Calculated properties

Formula; Symmetry; System; Method; Remark; Result; expt.
MgCd6O7; C2/m; -; GGA-PBEsol; -; "density 7.664 g/cm³; mean distance to the nearest neighbour 2.279 Å; lattice constant a 14.33 Å; lattice constant b 3.272 Å; lattice constant c 8.075 Å; β of the conventional cell 111.9 °"; -
AuNiIn; P63/mmc; -; GGA-PBEsol; -; "density 13.01 g/cm³; mean distance to the nearest neighbour 2.632 Å; lattice constant a 4.447 Å; lattice constant c 5.523 Å; mean distance from the Ni site to its 11 nearest neighbours 2.792 Å"; -
α-GaN; -; at a pressure of 10 GPa; GGA-PBEsol; -; "density 6.419 g/cm³; mean distance to the nearest neighbour 1.914 Å; shortest distance from Ga to another atom 1.914 Å"; GaN (hexagonal, P63mc) at ambient pressure: density = 6.108 g/cm³
ZnAg₆Cl₈; Fm-3m; -; GGA-PBEsol; -; "density 5.213 g/cm³; mean distance to the nearest neighbour 2.597 Å; lattice constant a 10.83 Å; mean distance from the Zn site to its 6 nearest neighbours 2.472 Å"; -
K₂LiVS₄; Fddd; -; r²SCAN; -; "density 2.119 g/cm³; mean distance to the nearest neighbour 2.467 Å; lattice constant a 5.797 Å; lattice constant b 12.81 Å; lattice constant c 22.32 Å; mean distance from the K site to its 8 nearest neighbours 3.436 Å"; -
V₂CrN₃; Immm; -; GGA-PBE; doubtful; "density 6.146 g/cm³; mean distance to the nearest neighbour 2.040 Å; lattice constant a 2.930 Å; lattice constant b 4.151 Å; lattice constant c 8.703 Å; mean distance from the V site to its 6 nearest neighbours 2.067 Å"; -
CoAl2O4; Fd-3m; +1.2% biaxial strain in the (001) plane; GGA-PBEsol; -; "density 4.403 g/cm³; mean distance to the nearest neighbour 1.914 Å; shortest distance from O to its first shell of neighbours 1.908 Å; longest distance from O to its first shell of neighbours 1.952 Å; strain normal to the (001) plane -1.356 %"; unstrained CoAl2O4 (cubic, Fd-3m): density = 4.37 g/cm³
corundum-type Ti₂O₃; -; -; GGA-PBE; -; "density 4.525 g/cm³; mean distance to the nearest neighbour 2.022 Å; lattice constant a 5.105 Å; lattice constant c 14.02 Å; mean distance from the Ti site to its 6 nearest neighbours 2.051 Å"; density = 4.574 g/cm³ (corundum, 298 K, X-ray diffraction), a = 5.155, c = 13.61 Å (corundum)
Ag₂Sb; R-3m; -; GGA-PBEsol; -; "density 9.375 g/cm³; mean distance to the nearest neighbour 2.863 Å; lattice constant a 3.181 Å; lattice constant c 20.46 Å; mean distance from the Sb site to its 12 nearest neighbours 3.082 Å"; -
fluorite-type BaBr₂; -; -; GGA-PBE; -; "density 4.198 g/cm³; mean distance to the nearest neighbour 3.367 Å; lattice constant a 7.775 Å; mean distance from the Br site to its 4 nearest neighbours 3.367 Å"; BaBr2 (Pnma): density = 4781 kg/m³ (297 K)
Be₃La₂Sb₄; P-6m2; -; GGA-PBEsol; -; "density 5.119 g/cm³; mean distance to the nearest neighbour 2.560 Å; lattice constant a 8.248 Å; lattice constant c 4.360 Å; mean distance from the Sb site to its first shell of neighbours 2.391 Å"; -
Ni₆BAs₂; P-62m; -; GGA-PBEsol; -; "density 8.818 g/cm³; mean distance to the nearest neighbour 2.218 Å; lattice constant a 6.015 Å; lattice constant c 3.082 Å; mean distance from the As site to its 9 nearest neighbours 2.400 Å"; -
ThPt3; Pm-3m; -; r²SCAN; -; "density 18.10 g/cm³; mean distance to the nearest neighbour 2.982 Å; lattice constant a 4.217 Å; mean distance from the Pt site to its 12 nearest neighbours 2.982 Å"; -
RbBiO₂; R-3m; -; r²SCAN; -; "density 7.293 g/cm³; mean distance to the nearest neighbour 2.555 Å; lattice constant a 3.625 Å; lattice constant c 19.59 Å; mean distance from the Rb site to its 6 nearest neighbours 2.904 Å"; -
SnC; P6₃mc; -; GGA-PBE; -; "density 6.619 g/cm³; mean distance to the nearest neighbour 2.199 Å; lattice constant a 3.591 Å; lattice constant c 11.74 Å; mean distance from the Sn site to its 4 nearest neighbours 2.200 Å"; -
rock salt HfC; Fm-3m; (001) in-plane biaxial strain of -3%; GGA-PBE; -; "density 13.19 g/cm³; mean distance to the nearest neighbour 2.256 Å; shortest distance from C to its first shell of neighbours 2.256 Å; longest distance from C to its first shell of neighbours 2.356 Å; strain normal to the (001) plane 1.277 %"; unstrained HfC (cubic, Fm-3m): density = 12.7 g/cm³
ordered GaP₀.₅As₀.₅; P3m1; -; GGA-PBEsol; -; "density 4.774 g/cm³; mean distance to the nearest neighbour 2.387 Å; lattice constant a 3.910 Å; lattice constant c 12.89 Å; mean distance from the Ga site to its 4 nearest neighbours 2.402 Å"; -
double perovskite Cs₂AgInF₆; Fm-3m; -; GGA-PBEsol; -; "density 5.465 g/cm³; mean distance to the nearest neighbour 2.345 Å; lattice constant a 9.013 Å; mean distance from the In site to its 6 nearest neighbours 2.094 Å"; -
Cd₅ZnSe₆; R3; -; GGA-PBE; -; "density 5.325 g/cm³; mean distance to the nearest neighbour 2.599 Å; lattice constant a 7.491 Å; lattice constant c 21.20 Å; mean distance from the Cd site to its 4 nearest neighbours 2.679 Å"; -
Li₃Au₅; P3m1; -; GGA-PBE; -; "density 12.21 g/cm³; mean distance to the nearest neighbour 2.742 Å; lattice constant a 2.919 Å; lattice constant c 18.54 Å; mean distance from the Au site to its 12 nearest neighbours 2.902 Å"; -
TiV₂NbS₈; Pm; -; GGA-PBEsol; -; "density 3.826 g/cm³; mean distance to the nearest neighbour 2.280 Å; lattice constant a 4.757 Å; lattice constant b 4.719 Å; lattice constant c 9.652 Å; β of the conventional cell 91.25 °"; -
TiGeO₄; Cmmm; -; LDA; -; "density 5.269 g/cm³; mean distance to the nearest neighbour 1.897 Å; lattice constant a 6.347 Å; lattice constant b 6.371 Å; lattice constant c 2.876 Å; mean distance from the Ti site to its 6 nearest neighbours 1.934 Å"; -
ZnO; F-43m; -; GGA-PBE; -; "density 5.484 g/cm³; mean distance to the nearest neighbour 2.000 Å; lattice constant a 4.619 Å; mean distance from the O site to its 4 nearest neighbours 2.000 Å"; "a = 4.47 Å (zinc-blende); ZnO (hexagonal (6mm), P63mc): density = 5.68 g/cm³ (single crystal)"
NaAlPb; P4/nmm; -; GGA-PBEsol; -; "density 5.466 g/cm³; mean distance to the nearest neighbour 3.019 Å; lattice constant a 4.457 Å; lattice constant c 7.866 Å; mean distance from the Pb site to its 4 nearest neighbours 2.893 Å"; -